First-principles data

RaCaPb2F8 in I-4m2
functional: HSE06
computed E_g: 6.0 eV

LuAlCO in P3m1
functional: HSE06
computed E_g: 2.2 eV

LuPtSi in P-6m2, hexagonal
functional: PBEsol
volume: 18 Å^3/atom

Ba2CuRhN2 in Pmmm
functional: phonons alone in r2SCAN, at 300 K
r2SCAN electron mean free path at 300 K: 14.0 nm

RbAuCl3 in C2/m, monoclinic
functional: r2SCAN+rVV10
volumetric mass density: 4.59 g/cm3
formation energy with respect to competing phases: -1 meV atom⁻¹
cohesion energy: 2.97 eV/atom

Cs2RbCoCl6 in Fm-3m, cubic
functional: DD-r2SCANH with spin-orbit coupling
computed E_g: 5.3 eV

Ca3O2 in P-3m1, trigonal
functional: r2SCAN+rVV10
net magnetization: 0.0 μ_B/atom

AuAlS2 in Ibam, orthorhombic
functional: r2SCAN+D4
net magnetization: 0.0 μ_B/atom

SrLu2Pd3 in P4/mmm, tetragonal
functional: r²SCAN
net magnetization: 0.0 μ_B/atom

ErScO3 in R-3, rhombohedral
functional: HSE06
remark: 4f levels left out
computed E_g^dir: 6.44 eV

InO(OH) in Pmn21
functional: r2SCAN, for one domain at 0 K
unsigned longitudinal piezoelectric modulus d in the c direction: 5.0 pC/N

LaBi3O4Cl4 in Amm2, orthorhombic
functional: HSE06
net magnetization: 0.0 μ_B/atom